Task: estimate the PBEsol result for Sn3Si6C in Imm2.
Answer: lowest q = 0 optical phonon frequency ν_opt (minus sign if imaginary) 52.90 cm^-1

Task: estimate the LDA result for InVO2 in R-3m (+4.5% shear strain between [0001] and [1-100]).
Answer: D(E) averaged from about 0.2 eV below to about 0.2 eV above E_F 0.886 states/eV per atom, ⟨v_F⟩ 1.889 10⁵ m/s, near-E_F spin polarization 77.06 % and largest on-site spin moment 1.385 μB